Simulation summary

Within PBE0-D3(BJ), the gas-phase reaction Ge(vinyl)Cl3 → GeCl3 + vinyl is found to have a Ge-C bond distance to the departing ligand in the reactant complex of 1.911 Å, a total Wiberg-Mayer bond order to the leaving ligand of 0.88, a relaxed bond stiffness (inverse compliance) of the bond being cleaved of 287 N/m, a QTAIM charge of the leaving ligand in the reactant of -0.27 e and an electronic dissociation energy to unrelaxed fragments of 368 kJ/mol. Within PBE0-D3(BJ), the gas-phase reaction GeH3(tBu) → GeH3 + tBu is found to have a Ge-C bond distance to the departing ligand in the reactant complex of 1.972 Å, a total Wiberg-Mayer bond order to the leaving ligand of 0.89, a relaxed bond stiffness (inverse compliance) of the bond being cleaved of 235 N/m, a QTAIM charge of the leaving ligand in the reactant of -0.32 e and an electronic dissociation energy to unrelaxed fragments of 323 kJ/mol.